DFT results

compound & symmetry & theory & V/N [Å3/atom] \\
\hline
Al$_{2}$Si$_{2}$O$_{7}$ & P2$_{1}$/m, No. 11 & r2SCAN & 10 \\